Calculated properties

compound & space group & case & functional & remark & result \\
\hline
CsPdTl & P4/nmm & - & r2SCAN & - & volume 34.9 Å³ per atom \\
RbScSiO4 & I-4 & - & the Bethe-Salpeter equation (on r2SCAN's bands) & - & E$_b$^BSE (lowest singlet exciton) 0.940 eV; energy separation from S$_1$ to the first bright excitonic state 302 meV; total oscillator strength density of the lowest-lying bright exciton 1.58 per nm³; oscillator strength of the first bright exciton along its strongest polarization direction 2.4 per nm³; exciton singlet–triplet splitting 105.4 meV \\
Mn3Pd & Pm-3m & - & PBE & - & density ρ 8.30 g/cm^3; E$_{compound}$ − E$_{competing}$ phases 140 meV atom⁻¹; cohesive energy 3.86 eV/atom; total DOS at the Fermi energy 0.77 per eV per atom \\
Co$_2$Al$_4$Si & C2/m & - & r2SCAN & - & volume 13.6 Å³ per atom \\
RbCoO2 & P41212 & - & r2SCAN+U & - & heat of formation -1.39 eV/atom \\
Ac$_4$Cu$_3$IrO$_{12}$ & P2/m & - & r2SCAN & - & heat of formation -2.28 eV/atom \\
KSn$_2$IrS$_6$ & P-31m & - & r2SCAN & - & density ρ 3.99 g/cm^3; E$_{compound}$ − E$_{competing}$ phases -91 meV atom⁻¹; cohesive energy 4.02 eV/atom \\
Cu2PtCl6 & C2/m & - & HSE06 & - & computed bandgap energy 2.28 eV \\
Ho$_3$In$_2$ & I4/mcm & non-spin-polarized & r2SCAN & - & density ρ 8.63 g/cm^3; total DOS at the Fermi energy 0.566 per eV per atom \\
KBiFe2O5 & P4/mmm & transition: Néel & r2SCAN+U fit to orders, Monte Carlo & - & Néel temperature from energy mapping 573 K \\
SmRh$_3$B$_2$ & P6/mmm & - & r2SCAN & 4f moments left out & total magnetic moment per atom 0.00 μB/atom \\
Na2CoFe2O5 & P21 & - & r2SCAN & - & heat of formation -1.63 eV/atom \\